DFT results

the W-Mo-Cu-Co compound W₃MoCu₂Co₁₀ [P4/mmm] (at p = 5 GPa) was studied in GGA-PBEsol, where its density of states within about 0.4 eV of the Fermi energy equals 0.997 states/eV per atom and its degree of spin polarisation around EF equals -9.07 %.

Within GGA-PBEsol, the W-Pt-Ti compound WPt₆Ti₅ [Cmmm] is found to have a density of states within about 0.4 eV of the Fermi energy of 0.800 states/eV per atom, a G_VRH of 110.2 GPa, a Hill-averaged Young's modulus of 285.5 GPa, a ν_VRH of 0.296, a longitudinal sound velocity vl (polycrystalline) of 5.077 km/s and an isotropic aggregate VS of 2.733 km/s.

the Ti-Sn compound TiSn₂ [Fddd] was studied in GGA-PBEsol, where its density of states within about 0.4 eV of the Fermi energy equals 0.756 states/eV per atom, its G_VRH equals 38.57 GPa, its Hill-averaged Young's modulus equals 99.93 GPa, its ν_VRH equals 0.295, its longitudinal sound velocity vl (polycrystalline) equals 4.266 km/s and its isotropic aggregate VS equals 2.299 km/s.

Within optB88-vdW, hafnium molybdenum chromium nitride (HfMo₃Cr₂N₆) [P3m1] is found to have a density of states within about 0.4 eV of the Fermi energy of 0.572 states/eV per atom.

the Co-Pd-Fe compound Co₂PdFe₉ [P4/mmm] was studied in r2SCAN meta-GGA, where its density of states within about 0.4 eV of the Fermi energy equals 0.508 states/eV per atom, its degree of spin polarisation around EF equals -49.45 % and its largest atomic spin magnetic moment equals 2.956 Bohr magnetons.

Within LAK, Mo4Pd5Pt3 [C2] is found to have a density of states within about 0.4 eV of the Fermi energy of 0.606 states/eV per atom.

Within OFR2, vanadium palladium telluride (VPd₅Te) [P4/mmm] (uniaxially strained by +1.5% along [001]) is found to have a density of states within about 0.4 eV of the Fermi energy of 0.794 states/eV per atom and a largest atomic spin magnetic moment of 1.660 Bohr magnetons.

Within mBEEF, hafnium zirconium lead arsenide (HfZr₃Pb₂As₂) [P3̄m1] (P3̄m1 ordered phase, 17% dissimilar pairs) is found to have a density of states within about 0.4 eV of the Fermi energy of 0.667 states/eV per atom.